* gaseous CS, name: carbon monosulfide: G0W0@ωB97X-D3(BJ)//ωB97X-D3(BJ) (remark: not checked against measurements) binding energy of the occupied level numbered 4 from the HOMO, degenerate sets counted once 25.9 eV
* gaseous P2, name: diphosphorus: G0W0@ωB97X-D3(BJ)//ωB97X-D3(BJ) (remark: not checked against measurements) binding energy of the occupied level numbered 4 from the HOMO, degenerate sets counted once 21.2 eV